Calculated properties

[DFT-PBEsol] AlBN₂ [P3m1], (112̄0) facet, 5.7 Å thin film: calculated energy band gap = 2.32 eV
[DFT-PBE] TiMoN₂ [P6̄m2], (112̄0) facet, 8.5 Å thin film (remark: doubtful: it includes the strain energy of another functional's geometry): surface formation energy = 2.73 J m⁻²
[DFT-PBE] BiSbS₃, two-dimensional (2D) nanosheet: E_vac − E_CBM = 5.18 eV
[HSE06@PBE] Sb2S3 [C2/m], sheet, 2 layers: E_vac − E_CBM = 4.58 eV
[CHGNet 0.3.0 (machine-learned potential)] C14 Laves phase KAu₂, (101̄0) facet, 15.0 Å thin film: surface formation energy = 0.14 J m⁻²
[PET-OMat-S (machine-learned potential)] RuCoCu₂ [P3m1], (112̄0) facet, 6.4 Å thin film: surface formation energy = 2.11 J m⁻²
[DFT-PBE] Si₂GeN₄ [P2₁/m], (010) facet, 7.4 Å thin film: E_vac − E_VBM = 5.75 eV
[WC] CrCS [Pmn2₁] (remark: doubtful: it includes the strain energy of another functional's geometry): ΔH_f = 0.19 eV/atom